Calculated properties

Compound, Case, Method, r(Ta···I) of the scissile bond in the transition structure [angstrom], Magnitude of the imaginary frequency at the transition state in the rigid-slab approximation [1/cm], Transition-state net Bader charge of the adsorbate [e], ΔZPE‡ (forward) [eV]
the reaction TaI5* → TaI4* + I* on Al-terminated Al3Ta(110) precovered with 17.2 Al per nm², 1.4 nm² cell, rev-vdW-DF2, 3.77, 19, -1.95, 0.00